Computed values

Within r²SCAN, WSiC2 (space group P-4m2, No. 115) is found to have a mean atomic volume of 11.8 Å³/atom.